DFT results

AlCuGa$_{2}$Sr (I$\bar{4}$m2), (100) face, 6.3 Å film by MS-B86bl (remark: doubtful: it includes the strain energy of another functional's geometry) => specific surface energy 0.94 J/m^2
AcCsTe$_{2}$ (R$\bar{3}$m), (11$\bar{2}$0) face, 4.8 Å film by HSE06 => specific surface energy 0.33 J/m^2
AgAs$_{2}$Sc (P4/nmm), (100) face, 9.6 Å film by HSE06 (remark: doubtful: it includes the strain energy of another functional's geometry) => specific surface energy 1.07 J/m^2
In$_{2}$PSb (Cm), (010) face, 8.8 Å film by HSE06 => specific surface energy 0.47 J/m^2
In4PAs3 (R-3m), (11-20) surface, 4.0 Å film by LDA (remark: doubtful: it includes the strain energy of another functional's geometry) => specific surface energy 0.61 J/m^2
Ru2NiCu5 (P3m1), (11-20) surface, 5.1 Å film by PET-OMat-S (machine-learned potential) => specific surface energy 1.94 J/m^2
NbO$_{4}$Rh (P2/c), (010) face, 11.4 Å film by MACE-MPA-0 (machine-learned potential) => specific surface energy 0.96 J/m^2
ThZn$_{4}$ (I4/mmm), (100) face, 8.4 Å film by PBEsol => specific surface energy 1.49 J/m^2